Computed values

compound & symmetry & case & method & remark & result & observed \\
\hline
IrPdGe(100) surface & No. 129 & 3.9 Å slab & DFT-PBEsol & - & work function 5.1 eV & - \\
Sc2InGaO6 & No. 146 & neutral Sc vacancy (site 1 of 2), 40 atoms/cell & DFT-r2SCAN & - & net spin moment of the cell 3 μB; largest spin moment on one atom 0.581 μB & - \\
TaNbC2(100) surface & No. 12 & 6.3 Å slab & DFT-PBE & doubtful: it includes the strain energy of another functional's geometry & surface energy 3.3 J/m2 & - \\
HfSi2N4 & No. 6 & - & DFT-PBE & doubtful: it includes the strain energy of another functional's geometry & energy of formation -1.2 eV/atom & - \\
K2MoCl6 & Fm-3m & - & revPBE & - & density of states within about 0.2 eV of the Fermi level 0.572 states/eV per atom; spin polarisation near the Fermi level 100 %; largest spin moment on one atom 1.672 μB & - \\
AgCu2Sn & No. 187 & - & DFT (LDA) & without LO-TO splitting & top optical phonon 278 cm-1 & - \\
CsCl-type CoTi(110) surface & - & 4.2 Å slab & DFT-PBE & doubtful & density of states within about 0.2 eV of the Fermi level 1.000 states/eV per atom; largest spin moment on one atom 0.000 μB & - \\
LiCuBr2 & Pmn21 & (100) surface, 6.0 Å film & DFT-PBE & doubtful: it includes the strain energy of another functional's geometry & surface energy 0.1 J/m2 & - \\
wurtzite InSb(11-20) surface & - & 9.4 Å slab & DFT-PBEsol & doubtful: it includes the strain energy of another functional's geometry & surface energy 0.4 J/m2 & - \\
Ti2NbN3 & I4/mmm & (001) surface, 12.8 Å film & DFT-r2SCAN & - & density of states within about 0.2 eV of the Fermi level 0.457 states/eV per atom & - \\
Mg5ZnO6(100) surface & No. 12 & 13.6 Å slab & DFT-PBE & - & electron affinity 2.7 eV & - \\
MoAl5 & No. 167 & neutral Al vacancy (next to 9 Al and 3 Mo), 48 atoms/cell & r2SCAN+rVV10 & - & density of states within about 0.4 eV of the Fermi level 0.190 states/eV per atom & - \\
MoSeTe & No. 160 & ultrathin sheet, 1 monolayer & DFT (LDA) & - & energy of formation -0.4 eV/atom & - \\
In2AsSb(11-20) surface & No. 156 & 6.8 Å slab & DFT (LDA) & - & electron affinity 4.5 eV & - \\
Sc2InN3(10-10) surface & No. 164 & 5.6 Å slab & SCAN & doubtful: it includes the strain energy of another functional's geometry & surface energy 3.0 J/m2 & - \\
HfTiO4 & No. 12 & - & DFT-PBEsol & - & computed band gap 2.7 eV & HfTiO4 (orthorhombic, Pbcn): optical gap 3.42 eV (film, as deposited, indirect allowed transition, XPS Hf:Ti 0.48:0.52, optical absorption) \\